DFT results

Within HISS, interstitial Si near the interface of SiO2 on Si(001) (model 3) (2.3 Å from interface 1 on the a-SiO2 side, q = +2: 2 O + 2 Si neighbours, q = -2: 3 Si neighbours) (remark: one site in one model; one charge is only metastable; includes a wider rearrangement of the stack; the defect moves or rebonds away from this site; not converged with the cell's size; its depth differs with its charge; the same calculation in HSE06 missed its lab check) is found to have an ε(+2/0) − E_VBM, Si of -0.66 eV, an ε(+1/0) − E_VBM, Si of -1.60 eV, an ε(0/-1) − E_VBM, Si of 3.26 eV and an ε(0/-2) − E_VBM, Si of 2.95 eV.
Within r²SCAN, V_O defect in the interface region of Si4O5N2 on Si(001) (within a-Si4O5N2, 4.8 Å beyond interface 2, first shell of 2 Si) (remark: one site in one model; one charge is only metastable; the carrier is trapped on other atoms nearby; its rebonding leaves an atom further out short of a bond; the same calculation in HSE06 missed its lab check) is found to have an ε(+1/0) − E_VBM, Si of -0.88 eV.
interstitial H near the interfaces of the Hf0.5Zr0.5O2/SiO2 stack on Si(001) (0.7 Å into the amorphous SiO2 from interface 2, the first interface of SiO2 with Hf0.5Zr0.5O2, bonded to 1 O at charge +1, bonded to 1 Hf + 1 Zr at charge -1) was studied in r²SCAN (remark: one site in one model; one charge is only metastable; the H stays a proton, with its electrons on the stack's own atoms; the same calculation in HSE06 missed its lab check), where its ε(+1/0) − E_VBM, Si equals 1.19 eV.
Within HSE, a Si monovacancy near the interface between Si2N2O and Si(001) (2.3 Å into the Si from interface 1, at a site bonded to 4 Si) (remark: one site in one model; a nearby site is lower; a lower state of another sort isn't counted; includes a wider rearrangement of the stack; this method missed its lab check) is found to have an ε(+1/0) − E_VBM, Si of 0.64 eV, a (+1/0) charge transition level below the CBM of Si of 0.49 eV, an Et − Ev (+1/0), a-Si2N2O of 2.13 eV and a depth of the (+1/0) defect level below the conduction band edge of amorphous Si2N2O of 2.87 eV.